DFT results

crystal & space group & functional & remark & result \\
\hline
SiGe & Imm2 & HSE & - & calculated smallest direct gap 1.672 eV \\
In3Al3P5Bi & Cm & HSE & - & calculated band gap 1.07 eV \\
Al$_2$Si$_2$O$_7$ & C2/m & r²SCAN & - & mean electron mass 0.42 electron masses \\
Zn$_4$Au$_2$Pt$_3$Rh$_3$ & I4/mmm & SevenNet-0 (machine-learned potential) & - & lowest optical phonon at the zone centre (negative if imaginary) 60.70 cm⁻¹ \\
Sc$_2$TeS & R3m & PET-OMat-S (machine-learned potential) & - & lowest optical phonon at the zone centre (negative if imaginary) 137.8 cm⁻¹ \\
Cd$_3$MgTe$_3$S & Cm & r²SCAN & - & lowest optical phonon at the zone centre (negative if imaginary) 41.79 cm⁻¹; mean electronic relative permittivity 6.364; long-wavelength refractive index (mean over directions) 2.523 \\
AlAu$_2$NaF$_6$ & R$\bar{3}$ & PET-MAD-S 1.6+D3(BJ) (machine-learned potential) & without LO-TO splitting & top optical phonon 568 cm⁻¹ \\
Ta2MoSe4Te2 & P3m1 & rVV10 & - & lattice constant a 3.523 Å; lattice constant c 20.70 Å; density 7.682 g/cm³; mean distance to the nearest neighbour 2.678 Å; shortest distance from Ta to its first shell of neighbours 2.640 Å; longest distance from Ta to its first shell of neighbours 2.642 Å \\